Calculated properties

[r2SCAN+rVV10] PdUSe6 [P-1]: dNN(Se–Se) = 2.31 Å, NN Pd–Se separation = 2.50 Å, NN U–Se separation = 2.74 Å
[r²SCAN] Ac(CN2)Br [P21/m]: NN C–N separation = 1.21 Å, NN Ac–N separation = 2.67 Å, NN Ac–Br separation = 3.26 Å
[r²SCAN] Zn3Y2Sr [No. 123]: NN Y–Zn separation = 3.03 Å, NN Sr–Zn separation = 3.38 Å
[r²SCAN] Al2IrSr [No. 166]: NN Ir–Al separation = 2.52 Å, NN Sr–Al separation = 3.30 Å
[r2SCAN+rVV10] C4H6S4 [No. 14]: NN C–H separation = 1.09 Å, dNN(C–C) = 1.50 Å, NN C–S separation = 1.65 Å
[r2SCAN+U+rVV10] VSnF2 [No. 12]: NN V–F separation = 2.08 Å, dNN(Sn–Sn) = 3.17 Å
[r2SCAN+rVV10] C13H17ClN2O3S [No. 2]: NN H–N separation = 1.02 Å, NN C–H separation = 1.08 Å, NN C–O separation = 1.22 Å, NN C–N separation = 1.34 Å, dNN(C–C) = 1.39 Å, NN C–S separation = 1.68 Å
[r²SCAN] In3Ir2Sc3 [No. 189]: NN Sc–Ir separation = 2.77 Å, NN Ir–In separation = 2.94 Å
[r2SCAN+U+rVV10] K2Co(C2O4)2·6H2O [P21/c]: NN H–O separation = 0.97 Å, NN C–O separation = 1.24 Å, NN Co–O separation = 2.06 Å, NN K–O separation = 2.74 Å
[r²SCAN] Ag3IF2 [No. 12]: NN Ag–F separation = 2.31 Å, NN Ag–I separation = 2.78 Å
[r²SCAN] KLi4Zn3F12 [Im-3]: NN Zn–F separation = 1.91 Å, NN Li–F separation = 2.00 Å, NN K–F separation = 2.74 Å
[r²SCAN] CeEr3S6 [P21/m]: NN Er–S separation = 2.63 Å, NN Ce–S separation = 2.91 Å
[r²SCAN] IrLa5Ge2 [No. 55]: NN La–Ir separation = 2.86 Å, NN La–Ge separation = 3.18 Å
[r²SCAN] Ca2Rh6B [Fm-3m]: NN Rh–B separation = 2.11 Å, NN Ca–Rh separation = 2.88 Å
[r²SCAN] NiIr4In5 [P4/mmm]: NN Ni–In separation = 2.71 Å, NN Ir–In separation = 2.79 Å
[r²SCAN] YbPd [Pm-3m]: NN Yb–Pd separation = 3.00 Å